Within HSE06+D3, RbNaLiCuTe2 in #115 is found to have a magnetic moment per atom of 0.00 μB/atom.
Within r2SCAN+rVV10, CsNaPtTe3 in #11 is found to have a magnetic moment per atom of 0.00 μB/atom.
Within DFT-HSE06, OsW7O24 in P1 is found to have a magnetic moment per atom of 0.00 μB/atom.
Sr3Pt2O7 in #36 was studied in DFT-r2SCAN, where its magnetic moment per atom equals 0.00 μB/atom.
Cu2MgBeAl2Te4Se2 in #3 was studied in DFT-HSE06, where its magnetic moment per atom equals 0.00 μB/atom.
Ag2Au4In3Ga3O12 in #12 was studied in DFT-HSE06, where its magnetic moment per atom equals 0.00 μB/atom.
CsLiSe in #129 was studied in r2SCAN+rVV10, where its magnetic moment per atom equals 0.00 μB/atom.
Within DFT-r2SCAN, RhPd6Ag7Zn6 in #8 is found to have a magnetic moment per atom of 0.00 μB/atom.